{"formula": "ordered Ta₀.₅Nb₀.₅", "sg": "Fd3̄m", "xc": "PBEsol+DMFT", "remark": "doubtful: differences from other cells or methods may come from unequal k-meshes, smearings or other settings", "mass enhancement of the quasiparticles": 1.059}
{"formula": "HfTaNb₂N₄", "sg": "P4mm", "xc": "PBEsol+DMFT", "remark": "doubtful: differences from other cells or methods may come from unequal k-meshes, smearings or other settings", "mass enhancement of the quasiparticles": 1.071}